DFT results

With PBEsol ΔSCF on r2SCAN geometries, we obtain for Hg substituting for Zr in monoclinic zirconium dioxide (charge -2, atom: Zr with 7 O at 1.96 to 2.33 Å, 3.9 Å from the defect) (remark: such values missed their lab check, which had only other elements) a Zr 3d core-electron binding energy shift (ΔCEBE) relative to the pristine lattice of -0.54 eV.